DFT (PBE) gives norsethite BaC₂MgO₆ (R-3m, rhombohedral) (+2.25% biaxial strain in the (10-10) plane, other dimensions held) an electron effective mass of 0.96 m_e.
DFT (PBEsol) gives Li₈O₆Sn (R-3, rhombohedral) (-2% biaxial strain in the (10-10) plane) an electron effective mass of 0.63 m_e.
vdW-DF-cx gives Mg₂SeTe₃Zn₂ (R3m, rhombohedral) an electron effective mass of 0.12 m_e.
DFT (PBEsol) gives Al₃Ga₃In₂N₈ (Pm, monoclinic) (-3% biaxial strain in the (001) plane) an electron effective mass of 0.20 m_e.